Task: estimate the optB88-vdW result for VW2 (space group P-3m1).
Answer: D(E) averaged from about 0.2 eV below to about 0.2 eV above E_F 0.523 states/eV per atom and mean Fermi velocity ⟨v_F⟩ 6.213 10⁵ m/s

Q: What does DFT-r2SCAN give for Sc2HfC2 (space group Immm)?
A: The D(E) averaged from about 0.2 eV below to about 0.2 eV above E_F is 0.315 states/eV per atom.

Task: estimate the DFT-HSE06 result for NbPd2 (space group Immm) (at a pressure of 2 GPa).
Answer: D(E) averaged from about 0.2 eV below to about 0.2 eV above E_F 0.479 states/eV per atom and mean Fermi velocity ⟨v_F⟩ 6.836 10⁵ m/s

Task: estimate the WC result for ordered ZnTe0.25Se0.75 (space group Pm-3m).
Answer: D(E) averaged from about 0.2 eV below to about 0.2 eV above E_F 0.392 states/eV per atom

Task: estimate the r2SCAN+SOC result for ZrNbRuC (space group P-6m2).
Answer: D(E) averaged from about 0.2 eV below to about 0.2 eV above E_F 0.584 states/eV per atom

Q: What does DFT-r2SCAN give for Ta5V (space group P4/mmm) (uniaxial strain ε = -1.5% along [110])?
A: The D(E) averaged from about 0.2 eV below to about 0.2 eV above E_F is 1.410 states/eV per atom, the elastic strain energy is 1.720 meV atom⁻¹ and the σ_uniaxial (tensile > 0) is -2.261 GPa.

Task: estimate the HSEsol+SOC result for AgAl (space group Pmma).
Answer: D(E) averaged from about 0.2 eV below to about 0.2 eV above E_F 0.140 states/eV per atom

Task: estimate the DFT (LDA) result for BaPt2Au4 (space group I4/mmm).
Answer: D(E) averaged from about 0.2 eV below to about 0.2 eV above E_F 0.444 states/eV per atom